Computed values

Task: estimate the RPBE ΔSCF on r²SCAN+rVV10 geometries result for a Ti atom (in Cl3Ti; bonded to 3 Cl, and to 3 O of the surface) of the adsorbed product of the step O-H* + TiCl4 → O-TiCl3* + HCl on TiN(111), with a full layer of O in the places of the next N, and H on one O in three (coverage 1.08 per nm²) (remark: its lab check passed, but had no case like this; an idealized termination; its calibration, in a metal, may not carry over; the product may have lower forms; less sure for a transition metal in a compound).
Answer: core-level Ti 2p3/2 binding energy (from the Fermi level, calibrated to one measured line) 456.01 eV

Task: estimate the PBEsol ΔSCF on r²SCAN+rVV10 geometries result for a surface Ti atom (bonded to 5 O, and to N of the adsorbate; 0.7 Å below the adsorbate-free surface's top heavy atom) beside intact adsorbed benzotriazole on bare anatase TiO2(101) (coverage 0.86 per nm²) (remark: its lab check passed, but had no case like this; its calibration, in a metal, may not carry over; less sure, as electrons probably drifted into a level that the hole pulls down; less sure for a transition metal in a compound).
Answer: core-level Ti 2p3/2 binding energy (from the vacuum level of the adsorbate-free surface, calibrated to one measured line) 462.98 eV

Task: estimate the PBEsol ΔSCF on r²SCAN geometries result for a Ti atom (bonded to 3 N at 2.07 to 2.11 Å and 1 O at 2.15 Å; 4.1 Å from the defect's centre; in the electrode's outer plane that the polarization points away from) at F on O's site (1.4 Å outside the electrode's outer plane that the polarization points away from) in a stack of Hf$_{0.5}$Zr$_{0.5}$O$_2$ (orthorhombic) between TiN(111) contacts (remark: atoms' shifts narrowly missed their lab check; one small model of the interface; atoms move off their sites; the stack's own moments are left out).
Answer: core-level Ti 2p3/2 binding energy (from the Fermi level, calibrated to one measured line) 455.22 eV, core-level Ti 2p binding-energy shift (relative to the mean line inside the electrode without the defect) -0.34 eV, initial-state part of the Ti 2p shift (relative to the mean line inside the electrode without the defect) -0.26 eV and final-state (screening) part of the Ti 2p shift (relative to the mean line inside the electrode without the defect) -0.08 eV

Q: What does RPBE ΔSCF on r²SCAN+rVV10 geometries give for a surface Ti atom (bonded to 8 Si, and to F of the adsorbate; level with the adsorbate-free surface's top heavy atom) beside intact adsorbed CF3 on clean C54-TiSi$_2$(001) (adsorbed at a surface density of 0.64 × 10¹⁴ per cm²) (remark: its lab check passed, but had no case like this; the thin slab distorts; the surface is metastable, as it has a lower form; its calibration, in a metal, may not carry over)?
A: The core-level Ti 2p3/2 binding energy (from the Fermi level, calibrated to one measured line) is 453.94 eV.